Relaxed structures from a DFT study of the reaction O-WCl4* + N2H4 → O-WCl3(NHNH2)* + HCl (co-reactant's ligand exchange; following O-H* + WCl5 → O-WCl4* + HCl; the grafted W is bonded to one O and one OH of the surface) on α-cristobalite SiO2(101) with 4.9 single silanols per nm²

They can include metastable forms and reference structures, such as a clean host or a free molecule. Learned potentials proposed many of the starting structures, and made any amorphous part.

A slab (Cl4H19N2O64Si32W, net moment 1 μB), relaxed in r2SCAN+rVV10 with the first 40 atoms held:
122
Lattice="12.8567 0 0 -2.0524 12.6918 0 0 0 25" pbc="T T F"
H 7.08 2.814 6
H 3.353 5.987 6
H -0.375 9.16 6
H 8.755 12.333 6
H 1.73 0.184 6.474
H 10.859 3.357 6.474
H 7.132 6.53 6.474
H 3.405 9.703 6.474
O 5.86 1.102 7.332
O 2.133 4.275 7.332
O 11.262 7.448 7.332
O 7.535 10.621 7.332
Si 6.589 2.542 7.355
Si 2.862 5.715 7.355
Si -0.866 8.888 7.355
Si 8.264 12.061 7.355
Si 2.254 0.295 7.843
O 9.267 0.518 7.774
Si 11.383 3.467 7.843
O 5.539 3.691 7.774
Si 7.656 6.64 7.843
O 1.812 6.864 7.774
Si 3.929 9.813 7.843
O 10.941 10.037 7.774
O 0 2.816 7.898
O 9.129 5.989 7.898
O 5.402 9.162 7.898
O 1.675 12.335 7.898
Si 5.232 0.017 8.345
O 2.383 1.84 8.29
Si 1.505 3.19 8.345
O 11.512 5.013 8.29
Si 10.634 6.363 8.345
O 7.785 8.186 8.29
Si 6.907 9.536 8.345
O 4.058 11.358 8.29
O 7.806 2.577 8.414
O 4.078 5.75 8.414
O 0.351 8.923 8.414
O 9.481 12.096 8.414
Si 1.651 8.063 8.845
Si 10.773 11.241 8.835
Si 9.105 1.718 8.852
O 10.408 2.675 8.862
Si 5.378 4.891 8.854
O 6.68 5.848 8.862
O 2.95 9.022 8.867
O -0.771 12.183 8.869
O 5.258 0.64 9.836
O 1.557 3.831 9.824
O 10.665 7.004 9.83
O 6.945 10.164 9.829
O 8.926 1.133 10.343
O 5.189 4.316 10.349
O 1.464 7.461 10.335
O 10.507 10.659 10.318
Si 4.676 0.425 11.326
O 0.18 2.145 11.262
Si 0.96 3.56 11.293
O 9.304 5.318 11.287
Si 10.054 6.744 11.299
O 5.544 8.527 11.317
Si 6.346 9.933 11.308
O 1.825 11.705 11.338
O 3.661 1.619 11.696
O -0.062 4.767 11.651
O 9.04 7.938 11.687
O 5.352 11.144 11.671
Si 2.022 7.669 11.836
O -0.269 10.141 11.835
Si -1.723 10.843 11.784
Si 9.482 1.327 11.855
Si 5.741 4.509 11.863
O 10.961 0.69 12
O 7.212 3.865 12.011
O 3.48 7.032 12.039
O 9.622 2.892 12.228
O 5.88 6.074 12.24
O 2.133 9.234 12.213
O -1.561 12.384 12.222
Si 12.49 1.067 12.348
Si 1.227 10.567 12.297
O 5.866 0.434 12.414
O 2.13 3.613 12.399
Si 8.739 4.238 12.364
O 11.255 6.78 12.393
Si 5.018 7.426 12.388
O 7.559 9.949 12.385
O 8.466 0.572 12.85
Si 3.443 2.763 12.83
Si -0.295 5.907 12.76
Si 8.86 9.099 12.801
O 10.195 10.044 12.85
Si 5.134 12.272 12.818
O 4.725 3.751 12.859
O 0.955 6.958 12.851
O -0.215 1.717 13.824
O 1.162 11.046 13.831
O 8.822 4.854 13.861
O 5.259 7.959 13.897
O -0.584 5.287 14.235
H 0.339 8.316 14.23
H 4.799 8.746 14.217
O 4.946 11.52 14.228
O 3.088 2.159 14.277
H 9.689 4.927 14.271
O 8.779 8.527 14.313
H -1.459 9.715 14.328
H 0.489 1.374 14.391
H -0.178 4.442 14.455
H 7.975 8.065 14.572
H 3.635 1.515 14.748
H 4.26 11.791 14.854
N 0.16 8.732 15.151
N -0.937 9.615 15.209
W 0.885 10.686 15.695
Cl 2.886 9.402 15.775
H 0.162 8.035 15.893
Cl -0.699 12.421 15.938
H 11.299 9.425 15.994
Cl 2.41 12.461 16.174
Cl 0.406 9.956 17.869

A slab (Cl4H19N2O64Si32W, net moment 1 μB), relaxed in r2SCAN+rVV10 with the first 40 atoms held:
122
Lattice="12.8567 0 0 -2.0524 12.6918 0 0 0 25" pbc="T T F"
H 7.08 2.814 6
H 3.353 5.987 6
H -0.375 9.16 6
H 8.755 12.333 6
H 1.73 0.184 6.474
H 10.859 3.357 6.474
H 7.132 6.53 6.474
H 3.405 9.703 6.474
O 5.86 1.102 7.332
O 2.133 4.275 7.332
O 11.262 7.448 7.332
O 7.535 10.621 7.332
Si 6.589 2.542 7.355
Si 2.862 5.715 7.355
Si -0.866 8.888 7.355
Si 8.264 12.061 7.355
Si 2.254 0.295 7.843
O 9.267 0.518 7.774
Si 11.383 3.467 7.843
O 5.539 3.691 7.774
Si 7.656 6.64 7.843
O 1.812 6.864 7.774
Si 3.929 9.813 7.843
O 10.941 10.037 7.774
O 0 2.816 7.898
O 9.129 5.989 7.898
O 5.402 9.162 7.898
O 1.675 12.335 7.898
Si 5.232 0.017 8.345
O 2.383 1.84 8.29
Si 1.505 3.19 8.345
O 11.512 5.013 8.29
Si 10.634 6.363 8.345
O 7.785 8.186 8.29
Si 6.907 9.536 8.345
O 4.058 11.358 8.29
O 7.806 2.577 8.414
O 4.078 5.75 8.414
O 0.351 8.923 8.414
O 9.481 12.096 8.414
Si 9.102 1.72 8.843
Si 10.776 11.242 8.846
O 10.41 2.669 8.865
Si 5.381 4.893 8.85
O 6.68 5.851 8.862
Si 1.65 8.062 8.853
O 2.949 9.022 8.866
O -0.771 12.188 8.868
O 5.257 0.622 9.848
O 1.54 3.8 9.838
O 10.678 7.015 9.819
O 6.931 10.177 9.824
O 8.865 1.133 10.322
O 5.221 4.306 10.345
O 1.456 7.472 10.345
O 10.538 10.695 10.348
O 9.3 5.293 11.218
O 5.502 8.498 11.237
Si 4.657 0.389 11.326
O 0.158 2.114 11.307
Si 0.923 3.541 11.304
Si 10.044 6.728 11.27
Si 6.284 9.914 11.277
O 1.783 11.676 11.314
O -0.114 4.729 11.647
O 9.004 7.905 11.637
O 5.272 11.115 11.64
O 3.653 1.598 11.696
Si 9.433 1.309 11.823
O 10.897 0.63 11.915
Si 5.754 4.525 11.861
Si 1.973 7.635 11.873
Si 11.055 10.83 11.868
O -0.322 10.191 11.978
O 7.224 3.897 12.079
O 3.452 7.031 12.059
O 9.611 2.867 12.213
O 5.868 6.091 12.224
Si 8.775 4.244 12.345
O 2.07 9.208 12.259
Si 1.206 10.555 12.309
Si 12.384 1.066 12.364
O 2.099 3.576 12.412
O 11.217 6.756 12.383
Si 4.986 7.438 12.355
O 7.462 9.907 12.383
O -1.654 12.373 12.369
O 5.812 0.355 12.453
O 8.419 0.566 12.825
Si 3.444 2.769 12.803
O 4.718 3.76 12.834
Si -0.341 5.876 12.771
O 0.95 6.846 12.841
Si 8.764 9.039 12.767
O 10.04 10.039 12.841
Si 5.12 12.23 12.814
O 12.455 1.752 13.829
O 8.991 4.907 13.816
O 5.107 8.087 13.834
O 1.325 11.16 13.836
H 9.895 4.876 14.161
O -0.716 5.181 14.195
H 5.991 8.202 14.205
O 8.43 8.362 14.204
H -0.537 12.625 14.19
O 3.178 2.153 14.279
O 5.096 11.58 14.284
H -0.291 4.342 14.401
H 8.819 7.504 14.402
H 4.495 10.865 14.513
H 12.411 1.127 14.592
H 3.914 1.726 14.743
N -0.485 12.562 15.208
Cl -0.557 9.369 15.279
H 10.701 11.505 15.378
H 1.89 0.799 15.482
N -1.867 12.448 15.643
W 1.08 11.002 15.665
Cl 4.639 0.066 16.084
Cl 2.701 9.441 16.062
H -1.838 12.437 16.66
Cl 0.255 11.259 17.803

A slab (Cl4H19N2O64Si32W, net moment 1 μB), relaxed in r2SCAN+rVV10 with the first 40 atoms held:
122
Lattice="12.8567 0 0 -2.0524 12.6918 0 0 0 25" pbc="T T F"
H 7.08 2.814 6
H 3.353 5.987 6
H -0.375 9.16 6
H 8.755 12.333 6
H 1.73 0.184 6.474
H 10.859 3.357 6.474
H 7.132 6.53 6.474
H 3.405 9.703 6.474
O 5.86 1.102 7.332
O 2.133 4.275 7.332
O 11.262 7.448 7.332
O 7.535 10.621 7.332
Si 6.589 2.542 7.355
Si 2.862 5.715 7.355
Si -0.866 8.888 7.355
Si 8.264 12.061 7.355
Si 2.254 0.295 7.843
O 9.267 0.518 7.774
Si 11.383 3.467 7.843
O 5.539 3.691 7.774
Si 7.656 6.64 7.843
O 1.812 6.864 7.774
Si 3.929 9.813 7.843
O 10.941 10.037 7.774
O 0 2.816 7.898
O 9.129 5.989 7.898
O 5.402 9.162 7.898
O 1.675 12.335 7.898
Si 5.232 0.017 8.345
O 2.383 1.84 8.29
Si 1.505 3.19 8.345
O 11.512 5.013 8.29
Si 10.634 6.363 8.345
O 7.785 8.186 8.29
Si 6.907 9.536 8.345
O 4.058 11.358 8.29
O 7.806 2.577 8.414
O 4.078 5.75 8.414
O 0.351 8.923 8.414
O 9.481 12.096 8.414
Si 9.108 1.719 8.844
Si 1.648 8.067 8.839
Si 10.779 11.239 8.842
O 10.406 2.678 8.864
Si 5.378 4.89 8.856
O 6.678 5.849 8.864
O 2.954 9.019 8.868
O -0.772 12.19 8.863
O 5.255 0.616 9.849
O 1.498 3.861 9.813
O 10.648 7.015 9.82
O 6.947 10.156 9.838
O 8.944 1.105 10.327
O 1.436 7.476 10.326
O 10.571 10.641 10.322
O 5.207 4.3 10.352
Si 4.689 0.349 11.338
O 0.275 2.091 11.277
Si 0.959 3.553 11.303
O 9.334 5.311 11.299
Si 10.085 6.742 11.306
O 5.615 8.437 11.291
Si 6.365 9.87 11.312
O 1.901 11.599 11.354
O 9.059 7.915 11.729
O 5.325 11.047 11.704
Si 9.56 1.301 11.811
O 3.664 1.516 11.751
O -0.123 4.661 11.768
Si 2.028 7.59 11.816
Si -1.675 10.811 11.808
Si 5.778 4.442 11.865
O 3.51 6.967 11.915
O -0.217 10.115 11.878
O 11.024 0.65 11.959
O 7.261 3.824 11.997
O 9.675 2.861 12.185
O -1.478 12.359 12.205
Si 12.553 1.02 12.349
O 2.209 3.635 12.314
O 5.898 6.004 12.281
O 11.318 6.781 12.346
Si 5.017 7.348 12.328
O 2.171 9.136 12.303
Si 1.274 10.493 12.349
O 5.907 0.373 12.41
Si 8.79 4.203 12.352
O 7.532 9.892 12.427
O 8.547 0.522 12.81
Si 3.447 2.728 12.814
Si -0.276 5.886 12.812
O 1.069 6.787 12.824
Si 8.888 9.1 12.822
O 10.158 10.089 12.818
Si 5.2 12.259 12.763
O 4.784 3.644 12.856
O -0.257 1.609 13.85
O 4.984 7.976 13.84
O 8.891 4.756 13.871
O 1.401 11.044 13.868
H 0.604 1.739 14.267
O 2.977 2.192 14.259
H 9.766 4.762 14.274
O -0.566 5.293 14.296
H 5.838 8.057 14.279
O 8.645 8.541 14.326
H 2.751 8.933 14.343
O 5.049 11.646 14.285
H 3.459 1.545 14.797
H 5.806 11.831 14.849
H 9.428 8.46 14.879
H -0.463 5.926 15.013
Cl -0.434 8.811 15.018
H 3.764 10.779 15.119
N 2.5 9.143 15.31
W 0.981 10.671 15.709
N 3.114 10.319 15.783
H 2.58 8.35 15.936
Cl -1.007 11.772 15.893
Cl 3.911 0.099 16.454
H 3.479 10.224 16.725
Cl 1.128 9.671 17.824

A slab (Cl4H19N2O64Si32W, net moment 1 μB), relaxed in r2SCAN+rVV10 with the first 40 atoms held:
122
Lattice="12.8567 0 0 -2.0524 12.6918 0 0 0 25" pbc="T T F"
H 7.08 2.814 6
H 3.353 5.987 6
H -0.375 9.16 6
H 8.755 12.333 6
H 1.73 0.184 6.474
H 10.859 3.357 6.474
H 7.132 6.53 6.474
H 3.405 9.703 6.474
O 5.86 1.102 7.332
O 2.133 4.275 7.332
O 11.262 7.448 7.332
O 7.535 10.621 7.332
Si 6.589 2.542 7.355
Si 2.862 5.715 7.355
Si -0.866 8.888 7.355
Si 8.264 12.061 7.355
Si 2.254 0.294 7.843
O 9.266 0.518 7.774
Si 11.383 3.467 7.843
O 5.539 3.691 7.774
Si 7.656 6.64 7.843
O 1.812 6.864 7.774
Si 3.929 9.813 7.843
O 10.942 10.037 7.774
O 0 2.816 7.898
O 9.129 5.989 7.898
O 5.402 9.162 7.898
O 1.675 12.335 7.898
Si 5.232 0.017 8.345
O 2.383 1.84 8.29
Si 1.505 3.19 8.345
O 11.512 5.013 8.29
Si 10.634 6.363 8.345
O 7.785 8.186 8.29
Si 6.907 9.536 8.345
O 4.058 11.358 8.29
O 7.806 2.577 8.414
O 4.078 5.75 8.414
O 0.351 8.923 8.414
O 9.48 12.096 8.414
Si 9.103 1.719 8.843
Si 10.775 11.241 8.845
O 10.41 2.67 8.865
Si 5.381 4.892 8.852
O 6.68 5.85 8.862
Si 1.65 8.063 8.854
O 2.95 9.023 8.865
O -0.772 12.187 8.868
O 5.266 0.621 9.847
O 1.536 3.801 9.838
O 10.675 7.015 9.82
O 6.929 10.179 9.823
O 8.871 1.131 10.322
O 5.22 4.304 10.347
O 10.527 10.687 10.342
O 1.461 7.482 10.351
O 9.294 5.304 11.227
O 5.512 8.502 11.246
Si 4.655 0.392 11.321
O 0.151 2.127 11.318
Si 0.922 3.55 11.306
Si 10.044 6.736 11.274
Si 6.287 9.922 11.279
O 1.776 11.683 11.308
O 9.011 7.919 11.642
O 5.273 11.12 11.646
O 3.655 1.609 11.671
O -0.109 4.743 11.651
Si 9.436 1.312 11.824
O 10.899 0.632 11.929
Si 5.752 4.522 11.864
Si 1.977 7.65 11.879
Si 11.057 10.834 11.856
O -0.325 10.182 11.954
O 7.223 3.896 12.083
O 3.455 7.048 12.07
O 9.613 2.872 12.206
O 5.864 6.088 12.224
Si 8.774 4.246 12.348
O 2.07 9.223 12.267
Si 1.193 10.564 12.301
O -1.642 12.375 12.343
Si 12.392 1.061 12.365
O 2.102 3.583 12.409
O 11.218 6.764 12.385
Si 4.993 7.441 12.363
O 7.469 9.923 12.382
O 5.803 0.355 12.456
O 8.414 0.575 12.823
Si 3.443 2.765 12.793
O 4.718 3.754 12.839
Si -0.337 5.889 12.774
O 0.954 6.858 12.844
Si 8.77 9.056 12.77
O 10.047 10.056 12.847
Si 5.116 12.238 12.817
O 12.475 1.722 13.843
O 8.992 4.899 13.823
O 5.125 8.081 13.845
O 1.283 11.183 13.827
H 9.896 4.87 14.165
O -0.713 5.202 14.201
H 6.01 8.214 14.203
O 8.432 8.387 14.21
O 3.16 2.116 14.251
O 5.097 11.595 14.29
H 1.682 0.252 14.432
H -0.258 4.388 14.436
H 8.842 7.545 14.429
H 4.465 10.917 14.547
H 12.403 1.076 14.581
H 3.887 1.684 14.723
H 10.776 11.418 15.036
Cl -0.507 9.276 15.223
N -0.475 12.544 15.367
N -1.896 12.285 15.542
W 1.085 10.943 15.649
H 1.806 0.631 15.983
Cl 2.752 9.41 15.954
Cl 4.601 0.032 16.123
H 10.846 12.04 16.523
Cl 0.284 11.069 17.814

A slab (Cl4H15O64Si32W, net moment 1 μB), relaxed in r2SCAN+rVV10 with the first 40 atoms held:
116
Lattice="12.8567 0 0 -2.0524 12.6918 0 0 0 25" pbc="T T F"
H 7.08 2.814 6
H 3.353 5.987 6
H -0.375 9.16 6
H 8.755 12.333 6
H 1.73 0.184 6.474
H 10.859 3.357 6.474
H 7.132 6.53 6.474
H 3.405 9.703 6.474
O 5.86 1.102 7.332
O 2.133 4.275 7.332
O 11.262 7.448 7.332
O 7.535 10.621 7.332
Si 6.589 2.542 7.355
Si 2.862 5.715 7.355
Si -0.866 8.888 7.355
Si 8.264 12.061 7.355
Si 2.254 0.294 7.843
O 9.266 0.518 7.774
Si 11.383 3.467 7.843
O 5.539 3.691 7.774
Si 7.656 6.64 7.843
O 1.812 6.864 7.774
Si 3.929 9.813 7.843
O 10.942 10.037 7.774
O 0 2.816 7.898
O 9.129 5.989 7.898
O 5.402 9.162 7.898
O 1.675 12.335 7.898
Si 5.232 0.017 8.345
O 2.383 1.84 8.29
Si 1.505 3.19 8.345
O 11.512 5.013 8.29
Si 10.634 6.363 8.345
O 7.785 8.186 8.29
Si 6.907 9.536 8.345
O 4.058 11.358 8.29
O 7.806 2.577 8.414
O 4.078 5.75 8.414
O 0.351 8.923 8.414
O 9.48 12.096 8.414
Si 10.775 11.239 8.847
Si 9.108 1.719 8.854
O 10.408 2.676 8.863
Si 5.378 4.892 8.856
O 6.68 5.848 8.863
Si 1.65 8.064 8.851
O 2.949 9.024 8.866
O -0.771 12.185 8.867
O 5.238 0.631 9.844
O 1.521 3.839 9.817
O 10.663 7.01 9.821
O 6.941 10.179 9.82
O 1.46 7.484 10.349
O 10.53 10.671 10.337
O 8.937 1.141 10.351
O 5.196 4.326 10.36
O 0.15 2.118 11.247
O 9.238 5.319 11.227
O 5.481 8.506 11.217
Si 4.63 0.416 11.322
Si 0.877 3.566 11.265
Si 10.004 6.744 11.265
Si 6.269 9.923 11.259
O 1.762 11.695 11.32
O -0.175 4.739 11.618
O 8.974 7.936 11.613
O 5.254 11.128 11.594
O 3.62 1.618 11.691
Si 9.431 1.343 11.884
Si 5.696 4.535 11.89
Si 1.945 7.649 11.884
Si 11.035 10.838 11.861
O -0.345 10.18 11.983
O 10.91 0.737 12.114
O 7.167 3.917 12.115
O 3.43 7.074 12.111
O 9.546 2.908 12.263
O 5.817 6.102 12.266
O 2.04 9.222 12.283
Si 1.174 10.566 12.292
O -1.64 12.385 12.288
O 5.799 0.394 12.432
Si 12.457 1.093 12.386
O 2.06 3.634 12.36
Si 8.714 4.286 12.37
O 11.173 6.768 12.384
Si 4.972 7.471 12.362
O 7.427 9.927 12.387
O 8.386 0.559 12.827
Si 3.367 2.787 12.793
Si -0.385 5.879 12.754
O 0.911 6.846 12.826
Si 8.738 9.06 12.758
O 10.014 10.053 12.831
Si 5.081 12.228 12.781
O 4.655 3.762 12.857
O -0.181 1.777 13.845
O 8.93 4.977 13.829
O 5.162 8.182 13.817
O 1.288 11.203 13.829
H 0.718 1.748 14.204
O 2.935 2.179 14.228
H 9.825 4.919 14.19
O -0.754 5.186 14.178
H 6.051 8.136 14.195
O 8.382 8.354 14.177
H 4.976 10.535 14.24
O 4.895 11.494 14.205
H -0.332 4.348 14.396
H 8.793 7.507 14.379
H 3.541 1.674 14.792
Cl -0.475 9.293 15.31
W 0.96 11.084 15.599
Cl 4.446 0.172 16.116
Cl -0.757 12.285 16.428
Cl 2.226 9.8 16.944

A slab (Cl3H18N2O64Si32W, net moment 1 μB), relaxed in r2SCAN+rVV10 with the first 40 atoms held:
120
Lattice="12.8567 0 0 -2.0524 12.6918 0 0 0 25" pbc="T T F"
H 7.08 2.814 6
H 3.353 5.987 6
H -0.375 9.16 6
H 8.755 12.333 6
H 1.73 0.184 6.474
H 10.859 3.357 6.474
H 7.132 6.53 6.474
H 3.405 9.703 6.474
O 5.86 1.102 7.332
O 2.133 4.275 7.332
O 11.262 7.448 7.332
O 7.535 10.621 7.332
Si 6.589 2.542 7.355
Si 2.862 5.715 7.355
Si -0.866 8.888 7.355
Si 8.264 12.061 7.355
Si 2.254 0.295 7.843
O 9.267 0.518 7.774
Si 11.383 3.467 7.843
O 5.539 3.691 7.774
Si 7.656 6.64 7.843
O 1.812 6.864 7.774
Si 3.929 9.813 7.843
O 10.941 10.037 7.774
O 0 2.816 7.898
O 9.129 5.989 7.898
O 5.402 9.162 7.898
O 1.675 12.335 7.898
Si 5.232 0.017 8.345
O 2.383 1.84 8.29
Si 1.505 3.19 8.345
O 11.512 5.013 8.29
Si 10.634 6.363 8.345
O 7.785 8.186 8.29
Si 6.907 9.536 8.345
O 4.058 11.358 8.29
O 7.806 2.577 8.414
O 4.078 5.75 8.414
O 0.351 8.923 8.414
O 9.481 12.096 8.414
Si 1.654 8.064 8.845
Si 9.106 1.721 8.855
O 10.407 2.677 8.863
Si 5.377 4.889 8.852
O 6.677 5.849 8.862
O 2.951 9.025 8.864
Si 10.786 11.238 8.86
O -0.776 12.201 8.86
O 5.2 0.688 9.812
O 1.506 3.87 9.8
O 10.639 7.013 9.822
O 6.902 10.172 9.827
O 5.185 4.288 10.338
O 1.492 7.452 10.332
O 8.931 1.158 10.364
O 10.664 10.665 10.372
O 0.024 2.256 11.237
Si 0.807 3.673 11.232
Si 4.519 0.527 11.263
O 9.114 5.433 11.26
Si 9.936 6.828 11.259
O 5.389 8.627 11.337
Si 6.219 10.015 11.276
O 1.662 11.813 11.296
O -0.216 4.891 11.525
O 5.229 11.264 11.544
O 3.536 1.759 11.6
O 8.956 8.076 11.562
Si 9.389 1.423 11.899
Si 5.632 4.563 11.872
Si 1.916 7.738 11.865
Si 11.082 10.939 11.922
O 5.76 6.15 12.131
O 2.023 9.321 12.137
O 10.853 0.831 12.202
O 9.484 2.998 12.227
O 7.095 3.957 12.168
O 3.367 7.144 12.249
O -1.69 12.519 12.221
O 5.719 0.54 12.347
O 1.966 3.751 12.348
O -0.313 10.367 12.315
Si 12.409 1.21 12.393
Si 8.636 4.363 12.389
O 11.087 6.839 12.401
Si 4.934 7.501 12.413
O 7.393 10.051 12.388
Si 1.264 10.716 12.42
Si -0.438 5.974 12.709
Si 8.716 9.181 12.728
Si 4.982 12.384 12.684
Si 3.268 2.875 12.758
O 4.556 3.855 12.847
O 0.823 6.993 12.807
O 9.991 10.17 12.84
O 8.322 0.648 12.851
O -0.166 1.887 13.843
O 8.873 5.023 13.857
O 5.214 8.017 13.93
O 1.759 11.295 13.853
O -0.734 5.231 14.124
O 8.341 8.439 14.129
O 4.654 11.584 14.096
H 0.756 1.87 14.15
O 2.81 2.214 14.154
H 9.764 4.946 14.22
H 6.141 8.124 14.189
H -0.339 4.366 14.283
H 8.784 7.613 14.348
H 3.454 1.719 14.712
H 2.164 7.416 14.825
H 5.337 11.57 14.785
H 1.022 8.64 14.964
N 1.904 8.273 15.297
H 3.801 8.748 15.338
N 2.895 9.215 15.313
W 2.773 11.128 15.477
Cl 4.912 0.842 15.782
Cl 4.671 10.976 16.866
Cl 1.094 10.909 16.957

A slab (Cl3H18N2O64Si32W, net moment 1 μB), relaxed in r2SCAN+rVV10 with the first 40 atoms held:
120
Lattice="12.8567 0 0 -2.0524 12.6918 0 0 0 25" pbc="T T F"
H 7.08 2.814 6
H 3.353 5.987 6
H -0.375 9.16 6
H 8.755 12.333 6
H 1.73 0.184 6.474
H 10.859 3.357 6.474
H 7.132 6.53 6.474
H 3.405 9.703 6.474
O 5.86 1.102 7.332
O 2.133 4.275 7.332
O 11.262 7.448 7.332
O 7.535 10.621 7.332
Si 6.589 2.542 7.355
Si 2.862 5.715 7.355
Si -0.866 8.888 7.355
Si 8.264 12.061 7.355
Si 2.254 0.295 7.843
O 9.267 0.518 7.774
Si 11.383 3.467 7.843
O 5.539 3.691 7.774
Si 7.656 6.64 7.843
O 1.812 6.864 7.774
Si 3.929 9.813 7.843
O 10.941 10.037 7.774
O 0 2.816 7.898
O 9.129 5.989 7.898
O 5.402 9.162 7.898
O 1.675 12.335 7.898
Si 5.232 0.017 8.345
O 2.383 1.84 8.29
Si 1.505 3.19 8.345
O 11.512 5.013 8.29
Si 10.634 6.363 8.345
O 7.785 8.186 8.29
Si 6.907 9.536 8.345
O 4.058 11.358 8.29
O 7.806 2.577 8.414
O 4.078 5.75 8.414
O 0.351 8.923 8.414
O 9.481 12.096 8.414
Si 5.376 4.889 8.85
Si 9.106 1.721 8.853
O 10.407 2.677 8.864
O 6.676 5.849 8.862
Si 1.654 8.062 8.852
O 2.95 9.026 8.861
Si 10.787 11.238 8.862
O -0.776 12.201 8.86
O 5.198 0.688 9.813
O 1.503 3.875 9.797
O 10.638 7.012 9.822
O 6.896 10.18 9.825
O 5.185 4.276 10.332
O 1.503 7.45 10.338
O 8.929 1.158 10.362
O 10.666 10.671 10.377
O 0.036 2.238 11.224
Si 0.796 3.668 11.223
O 9.088 5.437 11.245
Si 4.513 0.532 11.263
Si 9.923 6.825 11.251
O 5.387 8.631 11.33
Si 6.216 10.019 11.275
O 1.657 11.819 11.303
O -0.253 4.863 11.517
O 8.947 8.079 11.548
O 3.531 1.765 11.598
O 5.223 11.265 11.561
Si 9.389 1.432 11.893
Si 5.628 4.558 11.865
Si 1.91 7.732 11.884
Si 11.082 10.937 11.929
O 5.765 6.147 12.107
O 2.022 9.323 12.114
O 10.851 0.837 12.201
O 9.485 3.007 12.216
O 7.087 3.948 12.176
O 3.372 7.142 12.249
O -1.698 12.515 12.243
O 5.715 0.551 12.348
O 1.955 3.76 12.339
O -0.313 10.371 12.325
Si 12.409 1.212 12.39
Si 8.628 4.366 12.38
O 11.062 6.821 12.403
Si 4.936 7.494 12.396
O 7.392 10.054 12.387
Si 1.266 10.709 12.419
Si -0.457 5.957 12.697
Si 8.712 9.177 12.719
Si 4.98 12.401 12.683
O 8.32 0.662 12.849
Si 3.256 2.886 12.75
O 4.547 3.862 12.844
O 0.801 6.966 12.778
O 9.989 10.16 12.841
O -0.171 1.911 13.832
O 8.874 5.029 13.847
O 5.26 8 13.914
O 1.773 11.3 13.85
H 0.753 1.901 14.136
O 2.791 2.228 14.146
O -0.749 5.205 14.113
H 6.198 8.1 14.145
O 8.329 8.421 14.113
O 4.66 11.628 14.117
H -0.392 4.317 14.236
H 9.776 4.969 14.189
H 8.77 7.59 14.318
H 3.42 1.718 14.705
H 5.339 11.654 14.81
N 2.077 8.259 15.041
H 3.954 8.823 15.072
N 3.028 9.231 15.221
H 2.388 7.346 15.354
H 1.198 8.524 15.472
W 2.798 11.12 15.455
Cl 4.813 0.823 15.839
Cl 1.119 10.736 16.918
Cl 4.668 11.065 16.899

A slab (Cl3H18N2O64Si32W, net moment 1 μB), relaxed in r2SCAN+rVV10 with the first 40 atoms held:
120
Lattice="12.8567 0 0 -2.0524 12.6918 0 0 0 25" pbc="T T F"
H 7.08 2.814 6
H 3.353 5.987 6
H -0.375 9.16 6
H 8.755 12.333 6
H 1.73 0.184 6.474
H 10.859 3.357 6.474
H 7.132 6.53 6.474
H 3.405 9.703 6.474
O 5.86 1.102 7.332
O 2.133 4.275 7.332
O 11.262 7.448 7.332
O 7.535 10.621 7.332
Si 6.589 2.542 7.355
Si 2.862 5.715 7.355
Si -0.866 8.888 7.355
Si 8.264 12.061 7.355
Si 2.254 0.295 7.843
O 9.267 0.518 7.774
Si 11.383 3.467 7.843
O 5.539 3.691 7.774
Si 7.656 6.64 7.843
O 1.812 6.864 7.774
Si 3.929 9.813 7.843
O 10.941 10.037 7.774
O 0 2.816 7.898
O 9.129 5.989 7.898
O 5.402 9.162 7.898
O 1.675 12.335 7.898
Si 5.232 0.017 8.345
O 2.383 1.84 8.29
Si 1.505 3.19 8.345
O 11.512 5.013 8.29
Si 10.634 6.363 8.345
O 7.785 8.186 8.29
Si 6.907 9.536 8.345
O 4.058 11.358 8.29
O 7.806 2.577 8.414
O 4.078 5.75 8.414
O 0.351 8.923 8.414
O 9.481 12.096 8.414
Si 1.649 8.066 8.843
Si 9.104 1.717 8.862
O 10.406 2.673 8.864
Si 5.378 4.894 8.856
O 6.682 5.847 8.863
O 2.952 9.02 8.866
Si 10.784 11.238 8.858
O -0.776 12.198 8.861
O 5.209 0.674 9.819
O 1.512 3.845 9.812
O 10.648 6.992 9.831
O 6.963 10.188 9.814
O 1.439 7.472 10.331
O 8.908 1.155 10.37
O 5.18 4.355 10.367
O 10.641 10.662 10.364
O 0.028 2.203 11.235
Si 0.824 3.614 11.246
O 5.469 8.518 11.173
Si 6.266 9.929 11.235
Si 4.542 0.461 11.271
O 9.21 5.332 11.276
Si 9.982 6.758 11.278
O 1.686 11.743 11.26
O 5.232 11.132 11.534
O 3.564 1.685 11.642
O -0.187 4.836 11.563
O 8.964 7.97 11.603
Si 9.359 1.34 11.921
Si 5.638 4.569 11.908
Si 1.917 7.705 11.852
Si 11.071 10.899 11.913
O 3.397 7.119 12.106
O 10.843 0.769 12.174
O 7.106 3.956 12.152
O 2.027 9.274 12.218
O 5.747 0.442 12.349
O 9.439 2.901 12.326
O 5.77 6.137 12.297
Si 4.941 7.515 12.338
O -0.315 10.321 12.254
O -1.696 12.473 12.255
Si 12.392 1.162 12.388
O 1.981 3.664 12.365
Si 8.653 4.307 12.412
O 11.145 6.803 12.408
O 7.399 9.946 12.386
Si 1.251 10.687 12.414
Si -0.391 5.929 12.741
Si 8.733 9.097 12.749
Si 4.974 12.236 12.686
O 8.321 0.494 12.85
Si 3.297 2.817 12.783
O 0.883 6.935 12.835
O 9.993 10.109 12.826
O 4.573 3.812 12.855
O -0.209 1.86 13.836
O 5.135 8.304 13.759
O 1.72 11.293 13.832
O 8.869 5.007 13.868
H 4.969 10.431 14.049
O 4.569 11.32 14.025
H 0.695 1.801 14.181
O 2.874 2.177 14.202
O -0.687 5.19 14.159
H 5.957 8.145 14.241
O 8.396 8.383 14.169
H -0.351 4.293 14.275
H 9.747 4.911 14.258
H 8.763 7.508 14.333
H 2.199 8.927 14.43
H 3.563 1.718 14.726
N 2.532 9.316 15.31
W 2.769 11.228 15.47
Cl 5.271 0.908 15.565
H 2.216 7.507 16.08
N 2.846 8.295 16.16
Cl 4.538 10.785 16.906
Cl 1.12 11.459 17.001
H 2.964 8.626 17.108
